First-principles data

SevenNet-l3i5 (machine-learned potential) gives BaCu2BP in I4mm a bulk modulus of 64 GPa.
MACE-MPA-0 (machine-learned potential) gives trigonal AlGaTlP₃ in P3m1, no. 156 a bulk modulus of 78 GPa.
hybrid DFT (HSE06) gives Rh2CdSn3 in Fmmm a bulk modulus of 108 GPa.
DFT (PBEsol) predicts that HfCuNiAl in P63mc has a bulk modulus of 158 GPa.